Computed values

compound	case	method	remark	shortest Bi–Al bond length, q = +1 [Å]	Bi displacement from the ideal lattice site, charge state +1 [Å]
zincblende AlAs	substitutional Bi impurity at the As site	r2SCAN	this charge state isn't settled	2.66	0.07